DFT results

Calculations on MgZn2S2Te in P3m1 (on the lattice of CdZn2S2Te) with PBEsol+U yield a calculated band gap of 0.42 eV.
With LDA, we obtain for BaCuPF in P4/nmm (on the lattice of BaMnPF) a calculated band gap of 0.00 eV.
With HSE06, we obtain for hexagonal Ti$_{3}$ZnGa$_{3}$Ge$_{2}$ in P-62m (keeping the Sc$_{3}$ZnGa$_{3}$Ge$_{2}$ lattice) a calculated band gap of 0.00 eV.
As measured, unstrained RuGa2 (Fddd) has an optical gap of 0.85 eV (298 K). With MN12-SX, we obtain for orthorhombic RuGa$_{2}$ in Fddd (biaxially strained by +1% in the (100) plane) a calculated band gap of 0.66 eV.
Calculations on Co6ZnGaGe4 in P6/mmm with PBEsol+SOC yield a calculated band gap of 0.00 eV.
Calculations on rhombohedral AuAg$_{2}$Sn$_{2}$Sb in R-3m with HSEsol yield a calculated band gap of 0.00 eV.
With HISS, we obtain for TiAl3-type TaNi$_{3}$ a calculated band gap of 0.00 eV.
Calculations on hexagonal Zr$_{2}$AgAuZn$_{2}$ in P-6m2 (under 7.5 GPa pressure) with HSE06 yield a calculated band gap of 0.00 eV.